Computed values

When neutral antisite Ge on the Si sublattice (7-fold site) in Co4Ru3Ge2Si2 [P3m1, no. 156] (supercell of 33 atoms) is calculated with PBEsol, the average outward displacement of the defect's nearest neighbors is 0.033 Å and the displacement d_max of the most displaced host atom is 0.055 Å.
When a neutral Mg vacancy (site 2 of 2) in MgCdZnSe3 [P3m1] (48-atom cell) is calculated with r²SCAN, the average outward displacement of the defect's nearest neighbors is -0.111 Å and the displacement d_max of the most displaced host atom is 0.290 Å.
We ran r²SCAN on neutral antisite Mn on the Ta sublattice in Pt2MnTa [P4/mmm, no. 123] (supercell of 32 atoms) and found that its average outward displacement of the defect's nearest neighbors is 0.011 Å and its displacement d_max of the most displaced host atom is 0.044 Å.
We ran r²SCAN on neutral antisite Se on the Sn sublattice (next to 4 Se and 2 Te) in Sn3TeSe3 [P2_1/m, no. 11] (supercell of 28 atoms) and found that its average outward displacement of the defect's nearest neighbors is 0.027 Å and its displacement d_max of the most displaced host atom is 0.249 Å.
We ran r²SCAN on a neutral Ru-on-Ti antisite (next to 1 Al, 8 Ru and 5 Ti) in Ti5Ru8Al3 [P2/m] (32-atom cell) and found that its average outward displacement of the defect's nearest neighbors is -0.001 Å and its displacement d_max of the most displaced host atom is 0.040 Å.
We ran r²SCAN on a neutral vacant Te site in Hg4SSeTe2 [I-42m, no. 121] (supercell of 32 atoms) and found that its average outward displacement of the defect's nearest neighbors is -0.652 Å and its displacement d_max of the most displaced host atom is 0.657 Å.
When a neutral vacant Pd site in Ni2PdPt [P4/mmm, no. 123] (supercell of 32 atoms) is calculated with PBEsol, the average outward displacement of the defect's nearest neighbors is -0.066 Å and the displacement d_max of the most displaced host atom is 0.073 Å.
When neutral antisite S on the Cd sublattice in Zn3CdS2Se2 [Pm, no. 6] (supercell of 32 atoms) is calculated with HSE06, the average outward displacement of the defect's nearest neighbors is -0.015 Å and the displacement d_max of the most displaced host atom is 0.235 Å.
We ran r²SCAN on a neutral vacant Nb site (site 2 of 2) in α-niobium dioxide [I4_1/a, no. 88] (supercell of 48 atoms) and found that its average outward displacement of the defect's nearest neighbors is 0.147 Å and its displacement d_max of the most displaced host atom is 0.417 Å.
We ran r²SCAN on a neutral vacant Cu site (site 1 of 2) in AlCu6Mg [P-6m2, no. 187] (supercell of 24 atoms) and found that its average outward displacement of the defect's nearest neighbors is -0.010 Å and its displacement d_max of the most displaced host atom is 0.181 Å.
When a neutral vacant Br site (1-fold site) in niobium oxytribromide [P-42_1m, no. 113] (supercell of 40 atoms) is calculated with r2SCAN+D3(BJ), the average outward displacement of the defect's nearest neighbors is 0.516 Å and the displacement d_max of the most displaced host atom is 0.554 Å.
We ran r2SCAN+D3(BJ) on a neutral vacant Ti site (next to 6 Se) in Ti2Hf3Se9Te [P3m1, no. 156] (supercell of 45 atoms) and found that its average outward displacement of the defect's nearest neighbors is -0.173 Å and its displacement d_max of the most displaced host atom is 0.665 Å.